Crystal; Symmetry; Case; Functional; Remark; Result
Bi; Pnma; at 6 GPa; optPBE-vdW; doubtful; "density of states within about 0.2 eV of the Fermi energy 0.475 states/eV per atom; mean Fermi velocity ⟨v_F⟩ 11.18 10⁵ m/s"
FePdNi2N; P4/mmm; -; PBEsol+SOC; -; "density of states within about 0.2 eV of the Fermi energy 0.890 states/eV per atom; max. atomic spin moment m_s 2.689 Bohr magnetons; largest magnitude of the atomic orbital moment μ_L 0.078 Bohr magnetons"
LaScPtNiZn4; Amm2; -; SOGGA; -; density of states within about 0.2 eV of the Fermi energy 0.486 states/eV per atom
V3Nb3Ge2Si; P-62m; at 10 GPa; OFR2; -; "density of states within about 0.2 eV of the Fermi energy 0.607 states/eV per atom; DOS spin polarization near E_F -33.67 %; max. atomic spin moment m_s 1.067 Bohr magnetons"
BaCdPt; P4/nmm; -1.2% biaxial strain in the (001) plane; AM05; -; density of states within about 0.2 eV of the Fermi energy 0.347 states/eV per atom
MgLa3Ru; Pm-3m; on the lattice of MgLa3Fe; GGA-PBEsol; -; density of states within about 0.2 eV of the Fermi energy 0.990 states/eV per atom
Hf2Zr2Al3; P6/mmm; +1% biaxial strain in the (0001) plane; N12; -; "density of states within about 0.2 eV of the Fermi energy 0.488 states/eV per atom; ΔE vs. the undeformed cell 2.749 meV atom⁻¹; mean in-plane normal stress in the tension-positive convention 2.528 GPa"
Co4Zn3Sn; I4/mmm; on the lattice of Rh4Zn3Sn; GGA-PBEsol; -; density of states within about 0.2 eV of the Fermi energy 0.925 states/eV per atom
MgCo2Zn3Si2; P3m1; -; GGA-PBEsol; -; density of states within about 0.2 eV of the Fermi energy 0.256 states/eV per atom
HfZr2N; Cmc21; -4.5% biaxial strain in the (010) plane; r²SCAN; -; "density of states within about 0.2 eV of the Fermi energy 0.644 states/eV per atom; ΔE vs. the undeformed cell 67.13 meV atom⁻¹; mean in-plane normal stress in the tension-positive convention -13.99 GPa"
Au2Cu3; I4/mmm; -; r²SCAN; -; density of states within about 0.2 eV of the Fermi energy 0.277 states/eV per atom
TaCoPtAl5; Pmm2; -; AM05; -; density of states within about 0.2 eV of the Fermi energy 0.420 states/eV per atom
Zr6AlGaN2; Amm2; -; r²SCAN; -; density of states within about 0.2 eV of the Fermi energy 0.527 states/eV per atom
Y2TaNbSn2; P-4m2; +3% shear strain between [110] and [001]; HSE; -; "density of states within about 0.2 eV of the Fermi energy 0.818 states/eV per atom; ΔE vs. the undeformed cell 3.506 meV atom⁻¹; shear stress component 1.576 GPa"
YPd2Zn3; P6/mmm; -; HSE; -; density of states within about 0.2 eV of the Fermi energy 0.484 states/eV per atom
V2ReS6; Cm; -0.75% uniaxial strain along [010]; HSE06+D3(BJ); -; density of states within about 0.2 eV of the Fermi energy 0.320 states/eV per atom